Simulation summary

- Hf₂ZrS₂Se₄ in Cm, two-dimensional crystal, 2 layers: PBE+D3(BJ) conduction band minimum below the vacuum level 5.17 eV
- zuktamrurite (FeP₂), neutral P vacancy, 24-atom cell: DFT (LDA) calculated widest band gap in the vicinity of the Fermi level 0.227 eV, calculated gap between the highest occupied and lowest unoccupied levels 0.000 eV [measured: undoped FeP2 (Pnnm): band gap = 0.37 eV]
- InTe, sheet: DFT (LDA) conduction band minimum below the vacuum level 3.75 eV
- In₂ScSbSe₃Te₃ in Imm2: rSCAN (remark: doubtful: it includes the strain energy of another functional's geometry) mixing energy relative to In₂Sb₂Se₃Te₃ and In₂Sc₂Se₃Te₃ in the Imm2 structure 19.37 meV/atom
- Be₅Zr intermetallic in P6/mmm, neutral Zr vacancy, 54-atom cell, Zr-rich: DFT-r2SCAN (remark: doubtful) formation enthalpy 4.32 eV
- CsRbNa₂H₄O₄ in Cm: PBE+D4 maximum phonon frequency at Γ (simulation cell) 3707 1/cm
- lead selenide (PbSe) in Cmcm, two-dimensional crystal, 1 layer: HSEsol calculated minimum direct band gap 1.766 eV [measured: bulk PbSe (rocksalt, Fm-3m): smallest direct gap = 0.29 eV (300 K, direct)]
- tungsten titanium oxide (WTiO₄) in Imm2, (100) surface, 4.0 Å film: revPBE ionization potential 4.11 eV
- D022-TiGa₃, (100) surface, 3.8 Å film: DFT-r2SCAN work function 4.19 eV
- barium silicide (BaSi₂) in P6/mmm, (112̄0) surface, 6.2 Å film: PW91 (remark: doubtful: it includes the strain energy of another functional's geometry) γ_surf 0.39 J/m²
- ordered Sc₀.₂₅In₀.₇₅N in Pm, C at the N position (site 3 of 4), 6.25% C: DFT-HSE06 calculated gap between the highest occupied and lowest unoccupied levels 0.650 eV, net spin magnetisation per cell 0.999 μB, maximum site-projected spin moment 0.286 μB
- TiAl₂ intermetallic in Cmcm, (001) surface, 3.8 Å film: DFT-PBE work function 4.05 eV
- ordered ZnS₀.₅Se₀.₅ in P3m1, (112̄0) surface, 7.9 Å film: HSE06@PBE calculated minimum direct band gap 3.320 eV
- ordered Hf₀.₅Ti₀.₅O₂ in P4̄2₁m, neutral Ti antisite on the Hf site, 24-atom cell: DFT-HSE06 calculated widest band gap in the vicinity of the Fermi level 3.821 eV, calculated gap between the highest occupied and lowest unoccupied levels 3.821 eV [measured: Hf0.5Ti0.5O2 (orthorhombic, Pbcn): optical gap = 3.42 eV (nanostructure, nanocrystalline sputtered film, allowed indirect transition, optical transmission)]
- HfScSiGe in Pmn2₁: RPBE near-Fermi-level density of states (DOS, window half-width ≈ 0.4 eV) 0.464 states/eV per atom
- Al₅In₃P₄As₄ in P1: DFT-r2SCAN density 3.989 g/cm³, avg. NN distance rNN 2.434 angstrom, lattice constant a 7.021 angstrom, b-axis lattice constant 8.096 angstrom, cell parameter along the c axis 8.097 angstrom, In–neighbour distance averaged over the 4 closest atoms 2.571 angstrom
- t-Te, (0001) surface, 15.9 Å film: DFT-PBE calculated energy gap 0.00 eV [measured: bulk Te (hexagonal, P3121): band gap = 0.32 eV (electrical conductivity)]
- ordered GaTe₀.₅Se₀.₅, Cd at the Ga position (next to 1 Ga and 3 Te) in a sheet, 25% Cd: LDA (VWN) (remark: doubtful) calculated widest band gap in the vicinity of the Fermi level 0.468 eV
- LiAlPI in R3m, Zn at the Li position, 14.3% Zn: DFT (LDA) lattice constant a 4.192 angstrom, cell parameter along the c axis 19.67 angstrom, average distance from the dopant site to its 3 nearest neighbors 2.319 angstrom, lattice volume change on a per-atom basis 1.063 %
- ruthenium iridium oxide (RuIrO₄) in Cmmm, N at the O position (next to 2 Ir and 1 Ru), under -1.5% of biaxial strain in the (100) plane ({110} on the underlying tetragonal axes), 1 in 16: DFT-PBEsol near-Fermi-level density of states (DOS, window half-width ≈ 0.4 eV) 0.479 states/eV per atom
- NbW intermetallic in Cmme, (010) surface, 6.8 Å film: DFT-PBEsol avg. NN distance rNN 2.727 angstrom, z_max − z_min of the slab's atomic positions 4.592 angstrom, minimum nearest-neighbour distance 2.686 angstrom
- Li₃Cl₂I in I4/mmm, (110) surface, 8.2 Å film: DFT-r2SCAN ionization potential 6.77 eV
- HfTi2N3 in I4/mmm, neutral Ti vacancy, 30-atom cell, from the pure elements: DFT-PBE (remark: doubtful: it includes the strain energy of another functional's geometry) formation enthalpy 2.45 eV
- rhombohedral alite (Ca₃SiO₅), neutral Ca vacancy (site 1 of 3), 27-atom cell, from the pure elements: revPBE (remark: doubtful: it includes the strain energy of another functional's geometry) formation enthalpy 7.54 eV